DFT results

Within r²SCAN, η-carbide W3Fe3C is found to have an average Bader volume of W of 14.7 Å³, an average Bader volume of Fe of 11.2 Å³ and an average Bader volume of C of 9.3 Å³.